Computed values

compound & symmetry & theory & result \\
\hline
rhombohedral Hf₈C₅ & R3̄m & r2SCAN & minimum Hf–C interatomic distance 2.26 Å \\
monoclinic Y₂PtAg & P2₁/m & r2SCAN & ρλ along the worst axis 26.9 ×10⁻¹⁶ Ω m² \\
tetragonal YCoB & P4/nmm & r2SCAN+rVV10 & ratio of absorption cross-section to particle volume for a small sphere suspended in water at wavelengths of 400 to 700 nm 23 μm²/μm³; ratio of absorption cross-section to particle volume for a small sphere suspended in water at wavelengths of 700 to 1350 nm 6.3 μm²/μm³ \\
orthorhombic CsMnTiOF₅ & Imma & r2SCAN+U & energy separation to the next valence band of the same spin 0.00 eV \\
La2Pd4GaAl3 & P-4m2 & r2SCAN & formation energy -0.88 eV per atom \\
triclinic CsPbPuCl₆ & P1 & r2SCAN+rVV10 & energy separation to the next valence band of the same spin 0.17 eV; energy offset to the valence-band maximum of the other spin channel 2.16 eV \\
BaLaCuRuO6 & I-4 & r2SCAN+U & magnitude of e²qQ/h at the La site 67.7 MHz; highest nuclear quadrupole resonance frequency of lanthanum 14.5 MHz; electric field gradient Vzz at Cu -19.3 ×10²¹ V/m²; ηQ(Cu) 0.00; magnitude of e²qQ/h at the Cu site 102 MHz; highest nuclear quadrupole resonance frequency of copper 51.2 MHz \\
6H-perovskite Ba₃MgSb₂O₉ & - & r2SCAN & hole effective mass in the ab plane 1.9 mₑ; effective mass of holes in the c direction 3.1 mₑ \\